At the rev-vdW-DF2 level, the band of the symmetric C-H stretch of CH2 bonded to two C (2 modes per cell) at the reacting site after the step O-H* + SiMe3(NC4H8) → O-SiMe2(NC4H8)* + CH4 on amorphous SiO<sub>2</sub> surface carrying 4.1 × 10¹⁴ OH/cm² (1.5 nm² cell) (remark: not checked against measurements; one small patch, and a learned potential made the glass; the product may have lower forms) shows an absolute IR intensity A per cell (E-field perpendicular to the surface) of 3.3 km/mol.
According to r²SCAN+rVV10, the band of the symmetric Ge-Si stretch of SiH2 bonded to two Ge (one mode per cell) at the reacting site after the step SiH2(g) → SiH2* (at neighbouring atoms of two dimers in one row (bare Ge and bare Ge)) on silicon (001) (clean, 2x1 reconstruction) (2.4 nm² cell) (remark: not checked against measurements; the product may have lower forms; less sure, as it couples to atoms that were held) has an absolute IR intensity A per cell (E-field perpendicular to the surface) of 0.4 km/mol.